When cadmium orthogermanate (R-3) is calculated with harmonic phonons in HSE06 (as a correction to r²SCAN's) (remark: relaxed again to a volume 11% larger than its try's), the per-axis RMS thermal displacement of O atoms at 298 K from HSE06 is 0.130 angstrom and the HSE06 oxygen phonon band center is 442 cm-1.
We ran harmonic phonons in HSE06 (as a correction to r²SCAN's) on alpha-alumina and found that its per-axis RMS thermal displacement of O atoms at 298 K from HSE06 is 0.057 angstrom and its HSE06 oxygen phonon band center is 545 cm-1.
When vanadium monoxide (Pmmn) is calculated with harmonic phonons in HSE06 (as a correction to r²SCAN's, with PBEsol+U's Born charges), the per-axis RMS thermal displacement of O atoms at 298 K from HSE06 is 0.067 angstrom and the HSE06 oxygen phonon band center is 440 cm-1.
We ran harmonic phonons in HSE06 (as a correction to r²SCAN's) on Al10Si2O19 (Pm) and found that its per-axis RMS thermal displacement of O atoms at 298 K from HSE06 is 0.075 angstrom and its HSE06 oxygen phonon band center is 532 cm-1.